First-principles data

At the DFT (r2SCAN) level, a Zn atom (neighbours O at 1.90, 1.96, 2.03 and 2.06 Å; nearest metal Ga at 2.75 Å; 2.36 Å from the defect) at interstitial H (charge +1; as a hydroxyl; nearest metals Zn at 2.4 Å, Zn at 2.4 Å, Zn at 2.6 Å, Ga at 2.8 Å and Zn at 2.8 Å) in amorphous phase of In-Ga-Zn-O with 1:3:6 cation stoichiometry (remark: not checked against measurements; a learned potential made the glass; includes a lasting rearrangement of the glass; without the cell's charged background, about 0.2 eV higher per unit of positive charge; with the core hole its sign may differ) shows a ΔE_B(Zn 1s, initial state) with respect to the pristine-film Zn average of 0.14 eV and a ΔE_B(Zn 1s, initial state) with respect to the same site in the defect-free cell of 0.37 eV.
According to r2SCAN+rVV10//rev-vdW-DF2, H atom transfer from adsorbed CH3CH(CH3)NCH2 to the Al-terminated NiAl(100) surface, leaving CH3CH(CH3)NCH* (remark: not checked against measurements) has a ΔE_rxn (species adsorbed separately) of -0.31 eV.
At the DFT (r2SCAN) level, interstitial O near the interfaces of the Si(001)/SiO2/Hf0.5Zr0.5O2 stack (0.9 Å into the amorphous SiO2 from interface 1, the upper (001) face of Si against SiO2, bonded to 2 Si at charge +1, bonded to 2 Si at charge -2, Fermi level at the VBM of Si, against O2 molecules) (remark: one site in one model; its rebonding leaves an atom further out short of a bond; the defect moves or rebonds away from this site; not converged with the cell's size; not checked against measurements) shows a formation energy (q = 0) of -1.63 eV and a formation energy (q = -1) of -1.05 eV.
At the LAK on r2SCAN geometries level, an O atom (bonded to 1 In, 1 Ga and 2 Zn; 3.62 Å from the defect) at an O vacancy holding two H (charge +2; as one H on metal and a hydroxyl; the missing O was bonded to 1 Ga and 3 Zn; nearest metals Zn at 1.8 Å, Zn at 1.9 Å, Ga at 2.2 Å, Zn at 2.9 Å and Ga at 3.3 Å) in amorphous phase of In-Ga-Zn-O with 1:3:2 cation stoichiometry (remark: such values missed their lab check; a learned potential made the glass) shows a ¹⁷O QCC (C_Q) of -1.62 MHz.
At the DFT (r2SCAN) level, molybdenum diffusing by the vacancy mechanism in Pd2Si in P-62m, no. 189 (substitutional on the Pd site, paired with V_Pd) shows a Bader atomic charge of molybdenum in the transition-state configuration of 0.44 e, a local magnetic moment on Mo in the transition state of 0 μB, a V_rel (saddle point) of 1.7 Å³, a d_min(Mo-Si) at the TS of 2.40 angstrom and a d_min(Mo-Pd) at the TS of 2.83 angstrom.
At the DFT (r2SCAN) level, an O atom (bonded to 1 In, 1 Ga and 1 Zn; 2.92 Å from the defect) at an O vacancy holding two H (charge 0; as two H on metals; the missing O was bonded to 1 In, 1 Ga and 2 Zn; nearest metals Ga at 1.8 Å, Zn at 2.1 Å, In at 2.4 Å, Zn at 2.6 Å and Ga at 3.3 Å) in amorphous In-Ga-Zn oxide (In:Ga:Zn = 1:1:4) (remark: not checked against measurements; a learned potential made the glass; with the core hole its sign may differ) shows a ΔE_B(O 1s, initial state) with respect to the pristine-film O average of -0.26 eV and a ΔE_B(O 1s, initial state) with respect to the same site in the defect-free cell of -0.01 eV.
According to LAK on r2SCAN geometries, 4H-SiC (P63mc) at a substitutional Se doping level of 7.6×10²⁰/cm³ (1.56% of Si lattice sites) (neutral impurity under periodic boundary conditions, cubic-like (k) site surrounded by 4 C, site-symmetry group 3m, cell held at the undoped r2SCAN lattice, without spin-orbit coupling) (remark: not checked against measurements; another form is close in energy, and other methods may prefer it) has a doping-induced energy shift of the bottom level of the split CB edge manifold of -0.142 eV, a spectral weight carried by the lowest level arising from the conduction-band-edge splitting of 73 %, a doping-induced shift of the second-lowest level of the split conduction band edge of 0.091 eV and a spectral weight of the second-lowest level of the split conduction band edge of 16 %.
According to DFT (r2SCAN), a Zn atom (bonded to 4 O; 3.55 Å from the defect) at an O vacancy (charge 0; the missing O was bonded to 2 In, 1 Ga and 1 Zn; nearest metals Zn at 1.7 Å, Ga at 2.0 Å, In at 2.4 Å, In at 2.6 Å and Ga at 3.2 Å) in amorphous phase of In-Ga-Zn-O with 4:1:1 cation stoichiometry (remark: such values missed their lab check; a learned potential made the glass) has a C_Q(⁶⁷Zn) of -17.2 MHz and an asymmetry η_Q of the quadrupole coupling tensor of 0.58.
At the DFT (r2SCAN) level, Ge_La in A-type La2O3 (in the q = -3 charge state) shows an atoms-in-molecules (AIM) charge of one lanthanum atom 5.7 Å from the defect's center of 2.07 e and an atoms-in-molecules (AIM) charge of one lanthanum atom 5.8 Å from the defect's center of 2.07 e.
At the PBE0-D4//rev-vdW-DF2 level, the sublimation 1/2 In2(C7H16NO)2(tBu)4(s) → InC15H34NO(g) (C7H16NO has SMILES CC(C)(C)NCCC[O-]) (ordered model of a disordered molecular solid, space group C2/c, 4 formula units in the primitive cell, assumed isostructural with the gallium analog) (remark: the same calculation in rev-vdW-DF2 missed its lab check on differences between like compounds) shows an energy of sublimation in the static-lattice approximation of 117.0 kJ mol⁻¹ and an estimated sublimation enthalpy ΔH_sub at 298 K (static ΔE_sub − 2RT) of 112.0 kJ mol⁻¹.
At the rev-vdW-DF2//r2SCAN+rVV10 level, the reaction H2O(g) → O(surface) + H2(g) on dimerized Ge(100)-(2×1) surface with one Cl per dimer atom, after 18.8 O/nm² are adsorbed (A = 1.28 nm² per surface cell) (remark: r2SCAN+rVV10 missed its lab check on metals; a rebuilt layer, which a real surface needn't reach) shows an average reaction energy from zero to this coverage of 0.03 eV.
At the DFT (r2SCAN) level, Si on Hf's site next to interstitial Cu in monoclinic HfO2 in P21/c (charge -1) (remark: such values missed their lab check, which had only other elements) shows an initial-state ΔBE(Hf 4f) vs. defect-free crystal (single atom at r = 3.1 Å from defect center) of -0.31 eV, an initial-state ΔBE(Hf 4f) vs. defect-free crystal (single atom at r = 3.2 Å from defect center) of -0.33 eV, an initial-state ΔBE(Hf 4f) vs. defect-free crystal (single atom at r = 3.3 Å from defect center) of -0.24 eV, an initial-state ΔBE(Hf 4f) vs. defect-free crystal (single atom at r = 3.4 Å from defect center) of -0.35 eV, an initial-state ΔBE(Hf 4f) vs. defect-free crystal (single atom at r = 3.8 Å from defect center) of -0.01 eV and a ΔE_B(Hf 4f) relative to the perfect crystal (initial state, mean of 2 atoms 4.1 Å from the defect centre) of -0.41 eV.
According to transition-state theory with Eckart tunneling on CCSD(T)//ωB97X-D3(BJ), the homogeneous gas-phase CuCl + GeH3 reaction producing a free copper atom plus GeH3Cl (remark: not checked against measurements; overstated, as the saddle lies below the reactants; its basis overbinds saddles with such heavy atoms, so the barrier is probably too low) has a log₁₀ of the second-order rate constant (cm³ molecule⁻¹ s⁻¹) in the infinite-pressure limit at 100 °C of -9.5, a log₁₀ of the second-order rate constant (cm³ molecule⁻¹ s⁻¹) in the infinite-pressure limit at 200 °C of -9.8, a log₁₀ of the second-order rate constant (cm³ molecule⁻¹ s⁻¹) in the infinite-pressure limit at 300 °C of -10.1 and a log₁₀ of the second-order rate constant (cm³ molecule⁻¹ s⁻¹) in the infinite-pressure limit at 400 °C of -10.4.
At the rev-vdW-DF2 level, SiH3N(CH3)2 adsorbed on Si-terminated TaSi2(10-12) precovered with 7.9 Br per nm² (1.53 nm² cell) (remark: this method missed its lab check on clean surfaces; the surface itself rearranges; an adsorbed state may be short-lived; it may split as it lands; the layer has a lower arrangement that the search missed; may include a further rebuilding of the surface; it binds differently on the clean surface) shows an adsorption energy difference from the bare surface (positive if weaker) of 1.26 eV.
According to harmonic transition-state theory on r2SCAN+rVV10//rev-vdW-DF2, the reaction Ir(EtCp)(chd)* → Ir(cyclo[CH2CHCHCHCHCH])(EtCp)* + H* on Ir(111) precovered with 5.6 CO per nm² (1.61 nm² cell, chd: 1,3-cyclohexadiene) (remark: the same calculation in rev-vdW-DF2 missed its lab check on clean surfaces' barriers; any barrier to entering the layer is left out; may be too fast, as any rise to the separated fragments isn't counted) has a log₁₀ of the reaction probability per gas-surface collision at 300 °C, without blocking by the layer of 0.0.
At the CCSD(T)//ωB97X-D3(BJ) level, MoCl2F2 + HF → MoClF3 + HCl (gas-phase protonolysis) (remark: the same calculation in ωB97M-V missed its lab check on transition metals' reaction enthalpies) shows a Δ_rH(298 K) of 17.9 kJ mol⁻¹.
At the PBEsol ΔSCF on r2SCAN+rVV10 geometries level, a surface Co atom (bonded to 9 Co, and to I of the adsorbate; 0.1 Å above the adsorbate-free surface's top heavy atom; one of 2 alike) beside intact adsorbed EtI on uncovered (0001) face of cobalt (surface coverage 1.19 nm⁻²) (remark: its lab check passed, but had no case like this; its calibration, in a metal, may not carry over; at best metastable, as a reacted form is lower; about the mean of a spin-split line) shows a BE(Co 2p3/2) relative to the Fermi edge with single-line experimental calibration of 778.16 eV.
At the hybrid DFT (HSE06) level, oxygen at an interstitial site near the junction of orthorhombic-phase Hf0.5Zr0.5O2(100) and amorphous SiO2 (4.4 Å from interface 1 in a-SiO2, bonded to 2 Si for q = 0 and to 2 Si for q = -2) (remark: one site in one model; the defect moves or rebonds away from this site; not converged with the cell's size; its depth differs with its charge; this method missed its lab check; includes rebonding) shows a vertical -2 → -1 transition level above the valence band maximum of orthorhombic Hf0.5Zr0.5O2 of 1.77 eV, a structural relaxation energy after vertical charging, q = -2 to q = -1 of 2.81 eV and a mass-weighted distortion ΔQ (-1/-2) of 18.9 amu^½ Å.
At the r2SCAN+rVV10//rev-vdW-DF2 level, CH3CH(CH3)NH2 adsorbed on Co/Si-terminated CoSi2(110) (remark: the same calculation in rev-vdW-DF2 missed its lab check on binding energies) shows a Gibbs free energy change on adsorption (harmonic) at 200 °C and 10 Pa of -0.09 eV, a Gibbs free energy change on adsorption (harmonic) at 300 °C and 10 Pa of 0.16 eV and a Gibbs free energy change on adsorption (harmonic) at 400 °C and 10 Pa of 0.42 eV.
According to LAK on r2SCAN geometries, wurtzite CdS (P6₃mc) containing 1.2×10²¹ cm⁻³ of Al on the Cd site (6.25% substitution) (regular array of uncharged dopant atoms, r2SCAN+rVV10-optimized cell of the undoped host, spin-orbit effects omitted) (remark: the same calculation in HSE06 missed its lab check) has a cc component of the optical mass tensor for undoped host bands rigidly filled to the same electron density of 0.490 mₑ and a conductivity effective mass perpendicular to c (pristine host, rigid-band model, same electron density) of 0.518 mₑ.
According to r2SCAN+rVV10, the reaction Ge-Se + H2S → Ge-SH + H-Se of one molecule with one Ge-Se bond in amorphous GeSe2 network (molecule alongside, prior to cleavage of one 2.44 Å bond chosen for its low-lying saddle point, between the attacked Ge (bonded to 2 Se) and the leaving Se (bonded to 2 Ge, angle at Se 94°)) (remark: a learned potential made the glass) has a distance between the attacked Ge and the leaving Se of 2.45 angstrom, a Ge–S distance (attacked atom to the molecule's S) of 4.07 angstrom, a distance between the S of the molecule and the transferred H of 1.34 angstrom and a distance between the leaving-group selenium and the transferring hydrogen of 3.05 angstrom.
At the r2SCAN+rVV10 level, single Ta atom on freestanding 1H-MoSe2 monolayer with two adjacent Se column vacancies (four Se atoms missing) (remark: not checked against measurements; leaving the opening costs more; at its deepest site the atom has taken the place of one Mo, which it pushed off) shows a permeation barrier across the sheet, referenced to the lowest-energy site of 0.91 eV.
According to RPBE//rev-vdW-DF2, the dissociation step Al(C2H5)3(ad) → Al(C2H5)2(ad) + C2H5(ad) on Al/Co-terminated CoAl(110) precovered with 17.6 × 10¹⁴ Co atoms/cm² (lateral cell area: 0.91 nm²) (remark: may include the slab's own magnetism; an adsorbed state may be short-lived; it may split as it lands; the barrier may be far too high, as the path may not begin at the reactant's lowest pose; the barrier may be far too high, as the top wasn't joined to the reactant; the barrier may be too low, as DFT didn't follow the whole path; no saddle, as the path falls straight to the products) has an energy of the highest point on the proposed path relative to the adsorbed reactant of 1.46 eV.
According to TASK, Se on the Si site near the interface of SiO2 on Si(001) (3.7 angstroms inside the silicon from interface 1) (remark: one site in one model; shallow levels aren't counted) has an equilibrium trap charge state with E_F at E_v of Si of 2 e and an equilibrium charge state at E_F = E_C in Si of 0.00 e.
At the DFT (r2SCAN) level, a Zn atom (bonded to 4 O; 3.63 Å from the defect) at an O vacancy (charge +2; the missing O was bonded to 2 In and 1 Zn; nearest metals In at 2.3 Å, In at 2.5 Å, Zn at 2.8 Å, Ga at 2.9 Å and Ga at 3.0 Å) in amorphous In-Ga-Zn oxide (In:Ga:Zn = 2:1:3) (remark: not checked against measurements; a learned potential made the glass; without the cell's charged background, about 0.2 eV higher per unit of positive charge; with the core hole its sign may differ) shows a ΔE_B(Zn 1s, initial state) with respect to the pristine-film Zn average of -0.22 eV and a ΔE_B(Zn 1s, initial state) with respect to the same site in the defect-free cell of -0.11 eV.
According to PBEsol ΔSCF on r2SCAN geometries, Rh_i in 4H-SiC in P63mc, no. 186 (4H polytype, charge -1, atom: Si with 4 C at 1.76 to 1.89 Å, 3.8 Å from the defect) (remark: such values missed their lab check; the frozen core may make Si's shifts 10 to 20% too large) has a Si 2p core-level shift relative to the same site in the perfect crystal of -0.70 eV and a ΔE_B(Si 2p) relative to the perfect-crystal Si site average of -0.68 eV.
According to PBEsol on r2SCAN geometries, Pd migration by the interstitial mechanism in Mo2N in I41/amd (remark: not checked against measurements; the host's order may not be its lowest; the perfect host can distort, which makes this less sure; a lower, disordered structure isn't counted) has a barrier to migration parallel to the (001) plane of 2.22 eV, a migration barrier in all three dimensions of 2.22 eV and a solution energy at the highest saddle point, relative to bulk Pd of 6.43 eV.
At the DFT (r2SCAN) level, interstitial Mg in amorphous TaC (optimized from starting points in the largest free-volume pockets, avg. over sites) (remark: this method missed its lab check; a learned potential made the glass; an estimate, as the glass settled further at some sites; the glass settled further at some sites; other atoms move most in some hops; single hops understate the barrier to diffusion) shows a solution energy at the saddle point of the lowest-barrier hop, relative to bulk Mg of 1.43 eV.
According to hybrid DFT (HSE06), interstitial Ni in alpha-Al2O3 in R-3c (charge -1, spin 1/2, about C1 symmetry, nucleus: O with 3 Al at 1.82 to 1.90 Å and 1 Ni at 1.97 Å, 1.97 Å from the atom with the most spin) (remark: this charge is never the stable one) has an isotropic hyperfine parameter a for ¹⁷O of -180 MHz, an A_dip(¹⁷O) (A∥ = A_iso + 2A_dip) of -20.6 MHz, a ¹⁷O C_Q of 2.58 MHz, an asymmetry of the EFG tensor of 0.21, an atomic spin population (Voronoi partitioning) of 0.134 electrons and a local s-channel spin population (PAW-sphere projection) of 0.019 electrons.
According to PBE0-D3(BJ)/SMD//B3LYP-D4 with no outer waters and a literature proton hydration energy, the conversion of [Mn(C6H4O2)(H2O)4] to [Mn(C6H4O2)(OH)(H2O)2]⁻ in water by H⁺ dissociation coupled with H2O elimination (ligand, in any protonation state: catecholate) (remark: the same calculation in ωB97M-V/SMD missed its lab check; the method's mean absolute error on like measurements is 4.1 log units) has a −log K_a at 25 °C of 13.5.
At the r2SCAN ΔSCF on r2SCAN+rVV10 geometries level, a C atom (in C3H7O; bonded to 3 H and C; one of 2 alike) of reacted iPrOH (split into C3H7O (on Ta) and H (on Ta)) on uncovered (110) face of tantalum (surface coverage 0.81 nm⁻²) (remark: not checked against measurements; other products may be lower) shows a core-level C 1s binding-energy shift (relative to C bonded to 3 H and C in gaseous iPrOH, a mean over 2 such atoms, after adding the adsorbate-free surface's work function) of -0.91 eV, an initial-state part of the C 1s shift (relative to C bonded to 3 H and C in gaseous iPrOH, a mean over 2 such atoms, after adding the adsorbate-free surface's work function) of 1.35 eV and a final-state (screening) part of the C 1s shift (relative to C bonded to 3 H and C in gaseous iPrOH, a mean over 2 such atoms, after adding the adsorbate-free surface's work function) of -2.26 eV.
At the r2SCAN on r2SCAN+rVV10 geometries level, the reaction Si-O + H2S → Si-SH + H-O of one molecule with one Si-O bond in porous low-k organosilicate glass (SiCOH) with two methyl groups per three Si atoms (simulated as Si27C18O45H54) (a single typical 1.63 Å bond between the attacked Si (bound to 3 O, 1 C) and the leaving O (bound to 2 Si, bond angle 143°)) (remark: barely checked against measurements; the glass is a bond-switching model; probably about 0.2 eV too low, to judge by coupled cluster on molecules) shows a transition state energy E_TS (referenced to the free gas and pristine glass) of 2.16 eV and a ΔE‡ relative to the molecule's lowest minimum beside the bond of 2.34 eV.